Calculations on the (0 1 0) CoCrP surface (Pnma) (slab thickness = 3.5 Å) with DFT (r2SCAN) yield a DOS within ~0.2 eV of E_F of 0.850 states/eV per atom, a spin polarisation in the vicinity of the Fermi level of 13.49 % and a max. atomic spin moment m_s of 2.988 μB.
With hybrid DFT (HSE06), we obtain for AsAuTe (C2/m) a DOS within ~0.2 eV of E_F of 0.246 states/eV per atom.